crystal	space group	functional	shear modulus [GPa]	Young's modulus [GPa]	Poisson ratio	density [g/cm³]	hydrostatic bulk modulus [GPa]	universal anisotropy index
NH4VO2(SO4)·3H2O	P2_1, #4	r2SCAN+rVV10	22.2	55.6	0.25	2.22	33.7	1.5
S2Br2	Aea2, #41	r2SCAN+rVV10	6.8	16.7	0.24	3.26	10.2	0.59